DFT results

According to r2SCAN+U, tetragonal BaMgSi2O6 (space group P4/mmm) has a calculated density of 3.55 g/cc.

At the r2SCAN+U level, monoclinic Li2FeCrO4 (space group C2/m) shows a calculated density of 4.32 g/cc and an energy relative to competing phases of 12 meV per atom.

At the r²SCAN level, orthorhombic SrNiRh (space group Imma) shows a formation enthalpy of -0.14 eV atom⁻¹.

According to r2SCAN+rVV10, rhombohedral Mg2TiO3(TeO3) (space group R-3) has a calculated density of 4.30 g/cc, an energy relative to competing phases of 20 meV per atom and an E_coh per atom of 5.42 eV atom⁻¹.